Computed values

Formula; Symmetry; Case; Theory; Mean outward NN displacement Δr around the defect [Å]; Maximum host-atom displacement [Å]
Ti2TaVSi4; Pmm2; neutral antisite Ta on the vanadium sublattice, simulation box of 32 atoms; PBE; 0.063; 0.140
greenockite (CdS); -; neutral Cd vacancy, simulation box of 36 atoms; PBEsol; -0.117; 0.126
AgYO2; P6_3/mmc; neutral Ag vacancy, simulation box of 32 atoms; PBEsol; 0.112; 0.114
WMoS2Te2; P3m1; neutral W vacancy, simulation box of 24 atoms; PBE+D3(BJ); -0.029; 0.300
MgZn3O4; I-42m; neutral Mg-on-Zn antisite (site 1 of 2), 32-atom cell; PBEsol; -0.009; 0.017
TaW7N8; Pm; neutral N vacancy (site 8 of 8), simulation box of 32 atoms; r2SCAN; -0.027; 0.070
SiGe; Cm; neutral Si-on-Ge antisite (site 1 of 5), 30-atom cell; PBE; -0.044; 0.046
MgCu2-type EuAl2; -; neutral antisite Al on the Eu sublattice, simulation box of 24 atoms; PBEsol; -0.020; 0.132
ZrMoN2; P-6m2; neutral Mo-on-Zr antisite, 36-atom cell; PBEsol; -0.047; 0.052
MoWS4; P-6m2; neutral W vacancy, simulation box of 24 atoms; r2SCAN+D3(BJ); 0.019; 0.095
alpha-LiAlO2; -; neutral Li vacancy, simulation box of 64 atoms; PBE; 0.048; 0.096
W4SSe7; P3m1; neutral Se vacancy (site 2 of 7), simulation box of 36 atoms; PBE+D3(BJ); -0.055; 0.061
GeSi7; R3; neutral Si vacancy (site 3 of 3), simulation box of 32 atoms; PBEsol; -0.412; 1.047
InGaAs2; R3m; neutral antisite As on the In sublattice (site 2 of 2), simulation box of 32 atoms; PBE; -0.019; 0.035
RbAuIBr2; P-1; neutral Br vacancy (4-fold site), simulation box of 30 atoms; r2SCAN; 0.231; 3.308
HfNbTi2O8; Pmmm; neutral O vacancy (next to 2 Nb and 1 Ti), simulation box of 36 atoms; r2SCAN; -0.144; 0.228